Task: estimate the transition-state theory with Eckart tunneling on PBE0-D3(BJ)//ωB97X-D3(BJ) result for the gas-phase protolysis Rh(acac)(cod) + HI → Rh(cod)I + Hacac (Hacac: acetylacetone (enol), acac: acetylacetonate, cod: 1,5-cyclooctadiene) (remark: the same calculation in ωB97M-V missed its lab check on rates).
Answer: common logarithm of the high-pressure limiting rate coefficient in cm³ molecule⁻¹ s⁻¹ at 100 °C -14.4, common logarithm of the high-pressure limiting rate coefficient in cm³ molecule⁻¹ s⁻¹ at 200 °C -14.4, common logarithm of the high-pressure limiting rate coefficient in cm³ molecule⁻¹ s⁻¹ at 300 °C -14.3 and common logarithm of the high-pressure limiting rate coefficient in cm³ molecule⁻¹ s⁻¹ at 400 °C -14.2

Task: estimate the ωB97M-V//ωB97X-D3(BJ) result for the product complex of the gas-phase reaction Si(CH3)3(NHSi(CH3)3) + Si(OH)3(Si(OH)3) → Si(CH3)3(Si(OH)3) + Si(CH3)3(NHSi(OH)3) (singlet; second reactant: a molecular model of an oxygen vacancy, which is an Si-Si bond; surface modeled: silica) (remark: not checked against measurements).
Answer: H(298 K) − ΣH(free reactants, 298 K) -71.1 kJ/mol